We ran r²SCAN+U on Ti21W2O48 (P222, orthorhombic) and found that its net spin moment is 0.00 μ_B/atom.